First-principles data

compound  space group  theory  remark  result
Mg4La3  No. 139  r2SCAN  -  mean atomic volume 29.4 Å³/atom
Zn2Ni9Hf  No. 123  r2SCAN  metallic, and in good metals electrons carry most of the heat  B/G 2.31; speed of sound (longitudinal) 5.53 km s⁻¹; vt 2.90 km s⁻¹; Debye velocity 3.24 km s⁻¹; Debye temperature TD 427 K; amorphous limit of the lattice thermal conductivity 1.2 W/mK
CrAgBaSe3  No. 11  r2SCAN  -  modulus of elasticity in shear 25.3 GPa; E 65.1 GPa; Poisson's ratio σ 0.29; mass density 6.10 g/cm3; hydrostatic bulk modulus 50.5 GPa; universal anisotropy index A^U 0.99
GaLa2SbO7  No. 74  r2SCAN  -  mh* along b 3.3 mₑ; hole effective mass along the a axis 5.6 mₑ; hole mass parallel to the c-axis 14 mₑ
BaLaNiSe3  Cmcm  r2SCAN+rVV10  -  hole effective mass along the a axis 0.99 mₑ; hole mass parallel to the c-axis 2.0 mₑ; mh* along b 6.0 mₑ
FeSe2O6  No. 14  r2SCAN+U  -  C11 100 GPa; C12 20.7 GPa; C13 20.3 GPa; C22 25.9 GPa; C23 20.7 GPa; C33 37.4 GPa
Ba7H12Br2  No. 174  r2SCAN  -  C11 53.4 GPa; C12 17.8 GPa; C13 20.0 GPa; C33 64.1 GPa; C44 22.8 GPa
WFeNi2  I4/mmm  r2SCAN  -  450 nm reflectance 59 %; 550 nm reflectance 56 %; 633 nm reflectance 57 %; 650 nm reflectance 56 %
GaCa11Sb9  No. 45  r2SCAN+rVV10  -  electric field gradient Vzz at Ga -3.26 ×10²¹ V/m²; asymmetry parameter of the electric field gradient at Ga 0.97; magnitude of CQ(Ga) 13.5 MHz; highest nuclear quadrupole resonance frequency of gallium 7.71 MHz
Cu3SbS3  P212121  r2SCAN  -  C11 56.4 GPa; C12 35.1 GPa; C13 38.3 GPa; C22 49.1 GPa; C23 44.0 GPa; C33 96.1 GPa
La6As5  No. 12  r2SCAN+rVV10  -  mean atomic volume 31.5 Å³/atom
Ca2SrBaSe4  No. 10  r2SCAN + SOC  -  valence-band spin-orbit splitting ΔSO 0.40 eV; valence-band spin splitting Δv 0.00 meV; valence-band spin-splitting coefficient α 0.00 eV Å; conduction-band spin splitting Δc 0.00 meV; spin-splitting strength α in the conduction band 0.00 eV Å
Zr3Y  No. 59  r2SCAN  -  closest Zr–Zr contact distance 3.20 Å; NN Y–Zr separation 3.29 Å
VNbO4  No. 14  r2SCAN+U  -  E_form -2.82 eV/atom
KH2C10O8S4  No. 2  r2SCAN  -  magnitude of CQ(H) 0.038 MHz; highest nuclear quadrupole resonance frequency of hydrogen 0.036 MHz
CrSmTeO6  No. 163  r2SCAN+U  -  splitting between the top valence band and the next same-spin band 0.00 eV
MgSb2F12  P-1  r2SCAN+rVV10  -  dE_g/dP 0.9 meV/GPa; theoretical volumetric deformation potential of the energy gap -0.02 eV; theoretical hydrostatic deformation potential of the lowest direct gap (dE/d ln V) 0.05 eV; hydrostatic bulk modulus 26.0 GPa
Ca4GaSn  C2/c  r2SCAN  -  DOS(EF) 0.39 per eV per atom
ScSrSb  No. 139  r2SCAN+rVV10  -  scandium site moment 0.50 μ_B
Pd4CaGe2  No. 136  r2SCAN  -  imaginary part of the interband dielectric function at 0.5 eV 62; imaginary part of the interband dielectric function at 0.75 eV 43; imaginary part of the interband dielectric function at 1 eV 38; imaginary part of the interband dielectric function at 1.25 eV 30; imaginary part of the interband dielectric function at 1.5 eV 28; imaginary part of the interband dielectric function at 2 eV 15
Sr3Y2UP6  C2/m  r2SCAN+rVV10  -  number of 4d electrons per yttrium atom in filled states 1.9; number of 6d electrons per uranium atom in filled states 3.0; number of 5f electrons per uranium atom in filled states 2.7; uranium 5f band centre (filled states only, valence band top at zero) -0.59 eV; number of 3p electrons per phosphorus atom in filled states 4.2; phosphorus 3p band centre (filled states only, valence band top at zero) -1.28 eV
ZrAgInSn  Pmmm  r2SCAN  -  NN Ag–In separation 3.03 Å; NN Zr–Sn separation 3.03 Å
Co2SnGe  P21/c  r2SCAN  -  C11 171 GPa; C12 94.3 GPa; C13 129 GPa; C22 198 GPa; C23 145 GPa; C33 252 GPa
MnMgBaF7  No. 14  r2SCAN+U  -  fully spin-polarised energy range at the top of the valence band 1.63 eV; conduction band edge splitting ΔEc between spin channels 2.19 eV
Rh2AgS4  No. 227  r2SCAN  -  modulus of elasticity in shear 17.2 GPa; E 49.1 GPa; Poisson's ratio σ 0.42; mass density 5.72 g/cm3; hydrostatic bulk modulus 108 GPa; universal anisotropy index A^U 0.04
potassium manganese phosphate  No. 2  HSE06  -  theoretical direct band gap 4.76 eV
Mo2GdTlO8  No. 164  r2SCAN  -  magnetization 0.34 T
Pb3La5I  No. 193  r2SCAN  -  lead site moment -0.07 μ_B
LaSiAs3  No. 61  r2SCAN  -  unscreened Drude ħω_p 3.88 eV; lowest bare plasma energy over all polarisations 0.67 eV; lowest plasmon energy 16.05 eV; solar absorptance at zero transmittance 58 %; visible light transmittance of a 10 nm film 55 %; spectral width of the hyperbolic regime 0.63 eV
Pa2Mn2Li8O11  No. 1  r2SCAN+U  -  effective mass of electrons 4.50 mₑ
TiHf2Se4  No. 12  r2SCAN  -  DOS(EF) 0.38 per eV per atom
HfZrCTe  P-3m1  r2SCAN  -  number of 5p electrons per tellurium atom in filled states 4.4; DOS-weighted average of E − EF over occupied Te 5p states -4.31 eV